Calculated properties

We ran GGA-PBE on Al4SbAs3 (I-42m) and found that its min. optical phonon freq. at Γ (imag. as negative) is 87.80 1/cm. We ran MEAM (force field) on hcp titanium ((0001) in-plane biaxial strain of -1.6%) and found that its min. optical phonon freq. at Γ (imag. as negative) is 165.8 1/cm. When ordered Hg₀.₅Zn₀.₅S (P3m1, #156) is calculated with Stillinger-Weber (force field), the min. optical phonon freq. at Γ (imag. as negative) is 74.56 1/cm. When SrMoS₄ (I4₁/a, #88) is calculated with PET-OMAD-S (machine-learned potential), the min. optical phonon freq. at Γ (imag. as negative) is 32.65 1/cm.